Computed values

At the r2SCAN meta-GGA level, V$_2$Rh$_3$Ir$_3$ (Amm2) shows an ω$_p$ of 4.82 eV, a square root of the mean-square Fermi velocity of 5.28 ×10⁵ m/s, a figure of merit ρ$_{0λ}$ of 11.6 ×10⁻¹⁶ Ω m², a minimum plasma frequency of 4.73 eV, a maximum Drude plasma frequency of 4.98 eV and a ρλ product along the best axis of 10.2 ×10⁻¹⁶ Ω m².
At the r2SCAN meta-GGA level, La$_3$Mg$_4$Sn$_4$ (Immm) shows a resistivity × MFP, worst axis of 79.8 ×10⁻¹⁶ Ω m² and a spin polarization of the current of 38 %.
At the r2SCAN meta-GGA level, CoPdAl2 (P4/mmm) shows a mean net atomic charge of Co from Bader analysis of -2.04 e, a mean net atomic charge of Pd from Bader analysis of -1.70 e and a mean net atomic charge of Al from Bader analysis of 1.87 e.
According to r2SCAN meta-GGA, SrAg$_2$Sn$_2$ (P4/nmm) has a theoretical E$_{gap}$ with SO coupling of 0.00 eV.